DFT results

Task: estimate the mBEEF result for a (1 0 0) slab of PtAl3 (space group Pnma, #62) (thickness t = 3.4 Å) (remark: doubtful: it includes the strain energy of another functional's geometry).
Answer: γ_surf 1.21 J/m2

Q: What does HSE give for the (101) surface of Zr4CoPt (space group P4/mcc) (6.2 Å film) (remark: doubtful: it includes the strain energy of another functional's geometry)?
A: The γ_surf is 1.82 J/m2.

Q: What does vdW-DF3-opt2 give for a (11-20) slab of CaZnGe (space group P-6m2, #187) (thickness t = 8.4 Å) (remark: doubtful: it includes the strain energy of another functional's geometry)?
A: The γ_surf is 1.14 J/m2.

Task: estimate the GGA-PBEsol result for a (0001) slab of YF3 (space group P-3c1, #165) (thickness t = 6.9 Å).
Answer: γ_surf 0.53 J/m2

Q: What does r2SCAN+rVV10 give for a (10-11) slab of Ti2In2N (space group R-3m, #166) (thickness t = 5.4 Å) (remark: doubtful: it includes the strain energy of another functional's geometry)?
A: The γ_surf is 1.85 J/m2.

Q: What does optB88-vdW give for a (11-20) slab of CaLaRh4In2 (space group P-6m2, #187) (thickness t = 6.8 Å) (remark: doubtful: it includes the strain energy of another functional's geometry)?
A: The γ_surf is 1.28 J/m2.

Task: estimate the optB88-vdW result for a (11-20) slab of Mg4PtSi2 (space group R-3m, #166) (thickness t = 4.4 Å) (remark: doubtful: it includes the strain energy of another functional's geometry).
Answer: γ_surf 1.03 J/m2

Q: What does MACE-MPA-0 (machine-learned potential) give for a (11-20) slab of Co3Cu5 (space group R-3m, #166) (thickness t = 6.2 Å)?
A: The γ_surf is 1.81 J/m2.